DFT results

rhombohedral CaCdBr2 (R-3m, no. 166) by HSE => theoretical smallest valence-to-conduction band gap at the same k-point 2.578 eV
Ca2AsPS6 (R3) by HSE06+D3 => V/N 25.1 Å3/atom
tetragonal Ga6P3As2Sb (P-4m2, no. 115) by HISS => theoretical smallest valence-to-conduction band gap at the same k-point 1.699 eV
tetragonal BaZnAlSi2 (I-4m2, no. 119) by r²SCAN => ρ_0 × λ (∥ c) 21.32 10⁻¹⁶ Ω m²
orthorhombic ordered Si0.375Ge0.625 (Pmm2, no. 25) by GFN1-xTB (tight binding) => frequency of the lowest Γ-point optical mode (negative values denote imaginary frequencies) 64.27 1/cm
orthorhombic Cu6SnTeSe4S4 (Imm2, no. 44) by r²SCAN+rVV10 => V/N 20.5 Å3/atom
monoclinic ordered PtPdTe3Se0.5S0.5 (Cm, no. 8) by HSE06+D3(BJ) => V/N 21.5 Å3/atom
chalcopyrite magnesium germanium diphosphide by r²SCAN+D3(BJ) => frequency of the lowest Γ-point optical mode (negative values denote imaginary frequencies) 112.6 1/cm, average ε_∞ 8.338, polarization-averaged long-wavelength refractive index 2.888
Sc2HfIr2 (P-3m1) by BLYP => E_f -1.05 eV per atom
triclinic ordered Ba0.5Sr0.5C2 (P-1, no. 2) by r²SCAN => average ε_∞ 3.373, polarization-averaged long-wavelength refractive index 1.836
WCu3 (P63/mmc) by LDA => near-Fermi-level density of states (DOS, window half-width ≈ 0.2 eV) 0.672 states/eV per atom
tetragonal BeCu2I4 (I-42m, no. 121) by MACE-MPA-0 (machine-learned potential) => frequency of the lowest Γ-point optical mode (negative values denote imaginary frequencies) 46.06 1/cm
Ba2GaAl (R3m) by HSE06+D3(BJ) => V/N 38.1 Å3/atom
trigonal EuMn2P2 (P-3m1, no. 164) by r²SCAN (remark: doubtful) => V/N 20.5 Å3/atom
LiInTe2 (P-3m1), at 2 GPa by MACE-MPA-0 (machine-learned potential) => V/N 25.9 Å3/atom
K2CuBi (Cmcm) by GGA-PBEsol => transverse wave speed c_T in a polycrystalline solid 1.336 km s⁻¹, Debye temperature from elastic constants 138.5 K